formula & symmetry & system & theory & remark & magnetization M [μB/atom] \\
\hline
BiFeV & F$\bar{4}$3m, no. 216 & on the lattice of VFeSb & LDA & - & 0.00 \\
TiAg3 & I4/mmm & - & PBEsol & - & 0.12 \\
CoAl & P213 & on the lattice of PtAl & PBEsol & doubtful & 0.36 \\
Rh$_2$AgNi & I4/mmm, no. 139 & - & PBE & - & 0.39 \\
Heusler GaNi$_2$Hf & - & on the lattice of TaNi2Ga & r2SCAN & - & 0.00 \\
nickel antimonide & P6$_3$/mmc, no. 194 & on the lattice of NiAs & r²SCAN+rVV10 & - & 0.00 \\
VSb2 & I4/mcm & on the lattice of TiSb2 & PW91 & - & 0.00 \\
WRhCo2 & P4/mmm & - & PBEsol & - & 0.14 \\
LiTi$_2$ & P6$_3$/mmc, no. 194 & - & r2SCAN & doubtful: it relaxed to a cell whose proportions differ from the given one's by over 8% & 0.96 \\
Co$_2$RuMo & P4/mmm, no. 123 & on the lattice of TaRuCo2 & PBEsol & - & 0.00 \\
VTaCN & P3m1, no. 156 & on the lattice of TaNbCN & PW91 & - & 0.28 \\
Ir$_2$AgNi & P4/mmm, no. 123 & on the lattice of NiAgCu2 & PBEsol & - & 0.00 \\